HSE12s gives monoclinic Ru4CN2O in #10 a density of states within about 0.2 eV of the Fermi energy of 0.454 states/eV per atom.
vdW-DF3-opt2 gives NbTi2C2N in P3m1 (on the lattice of HfTi2C2N) a density of states within about 0.2 eV of the Fermi energy of 0.352 states/eV per atom.
optB88-vdW predicts that trigonal TaWMo4 in #164 has a density of states within about 0.2 eV of the Fermi energy of 0.492 states/eV per atom.
r²SCAN+SOC predicts that TaRu3Al2 in Cmmm has a density of states within about 0.2 eV of the Fermi energy of 0.310 states/eV per atom.
BEEF-vdW predicts that tetragonal CoCuAl in #107 (under uniaxial strain of -1.2% in the [110] direction) has a density of states within about 0.2 eV of the Fermi energy of 0.510 states/eV per atom, an avg. Fermi velocity v_F of 3.818 10⁵ m/s, a polarization-averaged intraband plasma energy of 4.419 eV, an orientationally averaged ρλ figure of merit of 11.63 10⁻¹⁶ Ω m², an E(ε) − E(0) of 0.999 meV atom⁻¹ and a uniaxial stress σ (positive in tension) of -2.109 GPa.
HISS+SOC predicts that cubic MgAu2Sn in #225 has a density of states within about 0.2 eV of the Fermi energy of 0.255 states/eV per atom and an avg. Fermi velocity v_F of 10.83 10⁵ m/s.
HSE06 gives full-Heusler ScAu2Al a density of states within about 0.2 eV of the Fermi energy of 0.366 states/eV per atom and an avg. Fermi velocity v_F of 8.462 10⁵ m/s.
r2SCAN gives cubic Nb7Ge in #200 a density of states within about 0.2 eV of the Fermi energy of 0.785 states/eV per atom, a Voigt–Reuss–Hill shear modulus of 71.11 GPa, a polycrystalline Young's modulus (Hill) of 188.2 GPa, a C11 of 273.0 GPa, a C12 of 130.3 GPa and a C44 of 70.94 GPa.
HSE12s gives BaSrZnGe in Amm2 (on the lattice of BaSrSnGe) a density of states within about 0.2 eV of the Fermi energy of 0.610 states/eV per atom and an avg. Fermi velocity v_F of 2.365 10⁵ m/s.
MS1 gives rhombohedral Sc4S in #166 (pressurized to 1 GPa) a density of states within about 0.2 eV of the Fermi energy of 1.236 states/eV per atom.
LDA predicts that tetragonal MoZnSb in #107 has a density of states within about 0.2 eV of the Fermi energy of 0.814 states/eV per atom and an avg. Fermi velocity v_F of 2.650 10⁵ m/s.
PBEsol+U gives CuNb2S5O in P1 (+1.5% uniaxial strain along [010]) a density of states within about 0.2 eV of the Fermi energy of 0.303 states/eV per atom.
PBEsol predicts that cubic TiMo2Ru in #216 (pressurized to 9 GPa) (remark: doubtful) has a density of states within about 0.2 eV of the Fermi energy of 0.562 states/eV per atom.
r²SCAN-L gives LuZr2N3 in I4/mmm a density of states within about 0.2 eV of the Fermi energy of 0.269 states/eV per atom.
HSE12s gives monoclinic Mg4Pt3AuGa2 in #5 (+2% equibiaxial strain in (001)) a density of states within about 0.2 eV of the Fermi energy of 0.264 states/eV per atom, an E(ε) − E(0) of 7.169 meV atom⁻¹ and an average in-plane stress (tensile positive) of 3.258 GPa.
OFR2 predicts that monoclinic ordered Hf0.5Ti0.5SeTe in #6 (+1% equibiaxial strain in (100)) has a density of states within about 0.2 eV of the Fermi energy of 0.302 states/eV per atom.
r2SCAN gives C15 LaRu2 in #227 a density of states within about 0.2 eV of the Fermi energy of 1.267 states/eV per atom.
M11-L gives rhombohedral Ti3N2 in #160 a density of states within about 0.2 eV of the Fermi energy of 0.542 states/eV per atom.
HSE06 gives RbCO3 in R-3c (-1.2% biaxial strain in the (11-20) plane) (remark: doubtful: the average over energy may be far from the value at the Fermi level itself, and can even change the other way) a density of states within about 0.2 eV of the Fermi energy of 1.081 states/eV per atom.
r²SCAN+SOC gives monoclinic Cu2CdPbS2Se2 in #5 a density of states within about 0.2 eV of the Fermi energy of 0.210 states/eV per atom.
HSE03 predicts that V2Co in I4/mcm has a density of states within about 0.2 eV of the Fermi energy of 0.777 states/eV per atom, a Voigt–Reuss–Hill shear modulus of 57.75 GPa, a polycrystalline Young's modulus (Hill) of 160.1 GPa, a C11 of 339.8 GPa, a C12 of 223.4 GPa and a C13 of 142.3 GPa.
PBEsol predicts that hexagonal YNi2Al in #194 has a density of states within about 0.2 eV of the Fermi energy of 0.565 states/eV per atom, a Voigt–Reuss–Hill shear modulus of 46.90 GPa, a polycrystalline Young's modulus (Hill) of 121.5 GPa, a C11 of 198.7 GPa, a C12 of 89.07 GPa and a C13 of 57.45 GPa.
PBEsol predicts that cubic VRhSb in #216 (pressurized to 5 GPa) has a density of states within about 0.2 eV of the Fermi energy of 0.871 states/eV per atom, an avg. Fermi velocity v_F of 1.746 10⁵ m/s, a spin polarization near the Fermi level of 99.01 % and a maximum spin magnetic moment on a single atom of 1.079 μB.
BEEF-vdW predicts that orthorhombic ZrSiC2 in #31 has a density of states within about 0.2 eV of the Fermi energy of 0.198 states/eV per atom.